Relaxed structures from a DFT study of the gas-phase protolysis Ga(CH3)2I + HI → Ga(CH3)I2 + CH4

They can include metastable forms and fragments. Learned potentials proposed many of the starting structures.

A free molecule (1 C, 1 Ga, 3 H and 2 I atoms, singlet), relaxed in ωB97X-D3(BJ):
7
pbc="F F F"
Ga 0.37 -0.757 0.308
C -0.415 0.887 -0.377
H -1.438 0.684 -0.731
H -0.48 1.626 0.436
H 0.184 1.3 -1.2
I -0.683 -2.03 2.131
I 2.462 -1.71 -0.567
